Computed values

rev-vdW-DF2 predicts that Al1 H1 S1 Si2 in P3m1 has an E_form of -0.36 eV atom⁻¹. LDA gives Cu1 Ni1 Sn1 in P4/nmm (remark: doubtful: it includes the strain energy of another functional's geometry) an E_form of -0.05 eV atom⁻¹. HSE06 predicts that Nb1 Ni2 in I4/mmm (remark: doubtful: it includes the strain energy of another functional's geometry) has an E_form of -0.23 eV atom⁻¹. BLYP predicts that Ag2 S2 Se1 Sr2 in C2/m (remark: doubtful: it includes the strain energy of another functional's geometry) has an E_form of -1.29 eV atom⁻¹. GGA-PBEsol predicts that Ag1 In1 Te2 in R3m has an E_form of -0.17 eV atom⁻¹. When Ag1 In1 Te2 (I-42d) is measured, the formation enthalpy is -123 kJ/mol. PET-OMAD-S (machine-learned potential) predicts that Al1 Ga4 N5 in R3m has an E_form of -0.78 eV atom⁻¹. RPA@r2SCAN predicts that O4 Si1 Sn1 in Cmmm has an E_form of -2.30 eV atom⁻¹. r²SCAN gives Ba3Sr3P3I2Cl in Cm an E_form of -1.80 eV atom⁻¹. r²SCAN gives RhPdZnAl in P4mm an E_form of -0.83 eV atom⁻¹. r2SCAN+SOC predicts that Ga1 In2 Se1 Te2 in P-3m1 has an E_form of -0.37 eV atom⁻¹. PET-OMAD-S (machine-learned potential) predicts that Cu1 Na2 S2 Se2 Si1 in Fmm2 has an E_form of -0.64 eV atom⁻¹. MACE-MPA-0 (machine-learned potential) gives C2 Sc2 Ti1 in C2/c an E_form of -0.63 eV atom⁻¹.